compound & space group & case & method & result \\
\hline
Sc3RuC4 & C2/m & spin-orbit: if heavy & r2SCAN meta-GGA & electrical resistivity due to phonon scattering at 300 K in the direction of highest conductivity (r²SCAN plus any spin-orbit coupling correction) 25.15 μΩ·cm; r2SCAN electrical resistivity anisotropy ratio (max/min, including any SOC correction) 3.54; electrical resistivity due to phonon scattering at 77 K in the Ziman approximation, using r2SCAN with any correction for spin-orbit interaction 4.47 μΩ·cm; relative increase in electron-phonon resistivity with temperature at 300 K in r²SCAN (spin-orbit correction included, if any) 0.438 % per K; Drude relaxation time at 300 K (r2SCAN, with any spin-orbit correction) 14.2 fs; bare plasma frequency from the r2SCAN functional, after any correction for spin-orbit effects 2.74 eV \\
Al$_8$Ga$_2$TcNb & P312, no. 149 & spin-orbit: if heavy & r2SCAN meta-GGA & electrical resistivity due to phonon scattering at 300 K in the direction of highest conductivity (r²SCAN plus any spin-orbit coupling correction) 16.03 μΩ·cm; r2SCAN electrical resistivity anisotropy ratio (max/min, including any SOC correction) 1.84; electrical resistivity due to phonon scattering at 77 K in the Ziman approximation, using r2SCAN with any correction for spin-orbit interaction 1.98 μΩ·cm; relative increase in electron-phonon resistivity with temperature at 300 K in r²SCAN (spin-orbit correction included, if any) 0.394 % per K; Drude relaxation time at 300 K (r2SCAN, with any spin-orbit correction) 21.8 fs; bare plasma frequency from the r2SCAN functional, after any correction for spin-orbit effects 3.44 eV \\
Zn$_2$Cu$_3$Ni & Pmmm, no. 47 & spin-orbit: if heavy & r2SCAN meta-GGA & electrical resistivity due to phonon scattering at 300 K in the direction of highest conductivity (r²SCAN plus any spin-orbit coupling correction) 3.21 μΩ·cm; r2SCAN electrical resistivity anisotropy ratio (max/min, including any SOC correction) 1.52; ρ$_{ph}$(77 K) from Ziman's resistivity formula 0.63 μΩ·cm; relative increase in electron-phonon resistivity with temperature at 300 K in r²SCAN (spin-orbit correction included, if any) 0.361 % per K; Drude relaxation time at 300 K (r2SCAN, with any spin-orbit correction) 21.8 fs; bare plasma frequency from the r2SCAN functional, after any correction for spin-orbit effects 7.41 eV \\
Sc3B3N & P-3m1 & spin-orbit: if heavy & r2SCAN meta-GGA & electrical resistivity due to phonon scattering at 300 K in the direction of highest conductivity (r²SCAN plus any spin-orbit coupling correction) 12.73 μΩ·cm; r2SCAN electrical resistivity anisotropy ratio (max/min, including any SOC correction) 10.64; electrical resistivity due to phonon scattering at 77 K in the Ziman approximation, using r2SCAN with any correction for spin-orbit interaction 0.54 μΩ·cm; relative increase in electron-phonon resistivity with temperature at 300 K in r²SCAN (spin-orbit correction included, if any) 0.524 % per K; electron momentum relaxation time at 300 K (Drude model) 22.5 fs; Drude plasma frequency calculated with r2SCAN 3.45 eV \\
Al$_6$NbZr & P4/mmm, no. 123 & spin-orbit: if heavy & r2SCAN meta-GGA & electrical resistivity due to phonon scattering at 300 K in the direction of highest conductivity (r²SCAN plus any spin-orbit coupling correction) 16.23 μΩ·cm; r2SCAN electrical resistivity anisotropy ratio (max/min, including any SOC correction) 1.36; electrical resistivity due to phonon scattering at 77 K in the Ziman approximation, using r2SCAN with any correction for spin-orbit interaction 1.59 μΩ·cm; relative increase in electron-phonon resistivity with temperature at 300 K in r²SCAN (spin-orbit correction included, if any) 0.405 % per K; Drude relaxation time at 300 K (r2SCAN, with any spin-orbit correction) 31.4 fs; Drude plasma frequency calculated with r2SCAN 2.96 eV \\
Sc2AlSi2 & P4/mbm & spin-orbit: if heavy & r2SCAN meta-GGA & electrical resistivity due to phonon scattering at 300 K in the direction of highest conductivity (r²SCAN plus any spin-orbit coupling correction) 23.84 μΩ·cm; r2SCAN electrical resistivity anisotropy ratio (max/min, including any SOC correction) 1.20; electrical resistivity due to phonon scattering at 77 K in the Ziman approximation, using r2SCAN with any correction for spin-orbit interaction 2.36 μΩ·cm; relative increase in electron-phonon resistivity with temperature at 300 K in r²SCAN (spin-orbit correction included, if any) 0.408 % per K; Drude relaxation time at 300 K (r2SCAN, with any spin-orbit correction) 16.5 fs; bare plasma frequency from the r2SCAN functional, after any correction for spin-orbit effects 3.33 eV \\
Ga$_3$RhRu$_3$Nb & R-3m, no. 166 & spin-orbit: if heavy & r2SCAN meta-GGA & electrical resistivity due to phonon scattering at 300 K in the direction of highest conductivity (r²SCAN plus any spin-orbit coupling correction) 11.71 μΩ·cm; r2SCAN electrical resistivity anisotropy ratio (max/min, including any SOC correction) 1.01; electrical resistivity due to phonon scattering at 77 K in the Ziman approximation, using r2SCAN with any correction for spin-orbit interaction 1.59 μΩ·cm; relative increase in electron-phonon resistivity with temperature at 300 K in r²SCAN (spin-orbit correction included, if any) 0.370 % per K; Drude relaxation time at 300 K (r2SCAN, with any spin-orbit correction) 23.7 fs; bare plasma frequency from the r2SCAN functional, after any correction for spin-orbit effects 4.20 eV \\
Sc$_3$Si$_2$B$_4$ & P-62m, no. 189 & spin-orbit: if heavy & r2SCAN meta-GGA & electrical resistivity due to phonon scattering at 300 K in the direction of highest conductivity (r²SCAN plus any spin-orbit coupling correction) 9.26 μΩ·cm; r2SCAN electrical resistivity anisotropy ratio (max/min, including any SOC correction) 1.51; ρ$_{ph}$(77 K) from Ziman's resistivity formula 0.45 μΩ·cm; relative increase in electron-phonon resistivity with temperature at 300 K in r²SCAN (spin-orbit correction included, if any) 0.482 % per K; Drude relaxation time at 300 K (r2SCAN, with any spin-orbit correction) 24.3 fs; bare plasma frequency from the r2SCAN functional, after any correction for spin-orbit effects 4.39 eV \\